crystal & symmetry & case & method & result \\
\hline
ZrRu3O8 & Immm & - & r2SCAN meta-GGA & DOS near EF (about ±0.4 eV) 0.613 states/eV per atom \\
cubic MgTi2O4 & - & - & TM & DOS near EF (about ±0.4 eV) 0.593 states/eV per atom \\
V6Mo3MnCr2 & Cmmm & +2.4% uniaxial strain along [010] & AM05 & DOS near EF (about ±0.4 eV) 0.791 states/eV per atom \\
Ta2W2S7Se & P3m1 & - & rVV10 & DOS near EF (about ±0.4 eV) 0.465 states/eV per atom; shear modulus (VRH average) 32.85 GPa; VRH-averaged elastic modulus E 80.91 GPa; elastic tensor component C11 163.3 GPa; elastic tensor component C12 23.49 GPa; elastic tensor component C13 20.44 GPa \\
Zr6ScGa2C3 & C2/m & - & HISS & DOS near EF (about ±0.4 eV) 0.486 states/eV per atom \\
AlIn2As3 & P6322 & - & MS1 & DOS near EF (about ±0.4 eV) 0.381 states/eV per atom; mixing energy relative to AlAs and InAs in the P63/mmc structure 57.95 meV/atom \\
PrScPt2Zn & F222 & - & PBEsol+U & DOS near EF (about ±0.4 eV) 0.661 states/eV per atom; spin polarization near the Fermi level 3.84 %; maximum spin magnetic moment on a single atom 2.003 Bohr magnetons \\
LaRh2NiB & P4/mmm & - & DFT (PBEsol) & DOS near EF (about ±0.4 eV) 0.232 states/eV per atom; largest normal-mode wavenumber at the simulation cell's Brillouin-zone center 618.7 cm-1 \\
ScCoIr2B2 & Cccm & +1% biaxial strain in the (010) plane & DFT-LDA & DOS near EF (about ±0.4 eV) 0.484 states/eV per atom \\
Ge5C & P-6m2 & - & r2SCAN meta-GGA & DOS near EF (about ±0.4 eV) 0.115 states/eV per atom \\
ZnZrRh & P4/nmm & - & DFT-LDA & DOS near EF (about ±0.4 eV) 0.629 states/eV per atom \\
Hf3ScN & Cmcm & - & HSE06 hybrid DFT & DOS near EF (about ±0.4 eV) 0.502 states/eV per atom \\